Crystal & Symmetry & System & Theory & Remark & Result \\
\hline
alpha-Al2O3 & R-3c & P on Al's site, neutral & PBEsol (partly with r²SCAN force constants) + T-matrix & not checked against measurements & lowest frequency of resonant phonon scattering, identified from phase shifts, sharp or broad 5.2 THz \\
4H-SiC & P6₃mc & defect pair of gallium replacing silicon and gallium replacing silicon, 4H polytype, charge -1, spin 1/2, on the hexagonal site of Si and the hexagonal site of Si, about Cs symmetry, nucleus: C with 3 Si at 1.85 to 1.87 Å and 1 Ga at 2.03 Å, 3.14 Å from the atom with the most spin, mean of 2 alike & PBEsol on HSE06 geometries & - & ¹³C Fermi contact term a 11.9 MHz; anisotropic ¹³C HFC A_aniso (A∥ = A_iso + 2A_aniso) 10.2 MHz; spin density integrated over the atom's Voronoi cell 0.103 electrons \\